Within HSE12s, molybdenum at the aluminum position in MoSi2-type Au2Al in I4/mmm (1 in every 9 substituted) (remark: doubtful) is found to have a total magnetization of the cell of 1.717 Bohr magnetons.
Within PBEsol, a neutral fluorine vacancy in YGaF6 in Fm-3m (32 atoms/cell) is found to have a total magnetization of the cell of 1 Bohr magnetons and a highest spin moment of any atom of 0.166 Bohr magnetons.
Within r2SCAN, lead at the aluminum position in 2H delafossite CuAlO2 (12.5% Pb doping) (remark: doubtful) is found to have a total magnetization of the cell of 0.128 Bohr magnetons and a highest spin moment of any atom of 0.030 Bohr magnetons.
Molybdenum at the magnesium position in Mg2SiO4 in Fd-3m (1 in every 16 substituted) was studied in r2SCAN, where its total magnetization of the cell equals 2 Bohr magnetons and its highest spin moment of any atom equals 1.331 Bohr magnetons.
Silicon at the phosphorus position in AgZnPO4 in I-4 (1 in every 5 substituted) was studied in PBEsol, where its total magnetization of the cell equals 1 Bohr magnetons and its highest spin moment of any atom equals 0.125 Bohr magnetons.
Bismuth at the lead position (7-fold site) in Pb3Zr2TiO9 in Cm (1 in every 9 substituted) was studied in LDA (remark: doubtful: the moment doesn't fit the electron count, so bands are partly filled on this k-mesh), where its total magnetization of the cell equals 0.667 Bohr magnetons and its highest spin moment of any atom equals 0.367 Bohr magnetons.
Within TPSSh, a neutral bismuth vacancy in NaGeBiTe3 in P3m1 (24 atoms/cell) (remark: doubtful) is found to have a total magnetization of the cell of 1 Bohr magnetons.
Within PBEsol, a neutral Y vacancy in NaYP2S6 in P-1 (40-atom cell) (remark: doubtful) is found to have a total magnetization of the cell of 0.434 Bohr magnetons and a highest spin moment of any atom of 0.071 Bohr magnetons.
Within PBEsol, Pt substituting for In in In2Si2O7 in C2/m (1 in 6) is found to have a total magnetization of the cell of 1 Bohr magnetons and a highest spin moment of any atom of 0.554 Bohr magnetons.
A neutral interstitial nitrogen atom in TaMnNi14 in P4/mmm (32 atoms/cell) was studied in HSE06, where its total magnetization of the cell equals 21.55 Bohr magnetons and its highest spin moment of any atom equals 3.904 Bohr magnetons.
Within rMS-RPBEl, phosphorus at the oxygen position (site 6 of 8) in V3GaO8 in P1 (1 in every 24 substituted) is found to have a total magnetization of the cell of 5 Bohr magnetons.
Within r2SCAN+rVV10, nitrogen at the sulfur position (site 3 of 5) in Rb4In2S5 in P-1 (10% N doping) is found to have a total magnetization of the cell of 1 Bohr magnetons and a highest spin moment of any atom of 0.776 Bohr magnetons.